{"formula": "NbAl3 (niobium trialuminide)", "sg": "Cmmm", "xc": "PET-OMat-S (machine-learned potential)", "remark": "without LO-TO splitting", "maximum zone-center phonon frequency (no LO-TO splitting) [cm-1]": 357}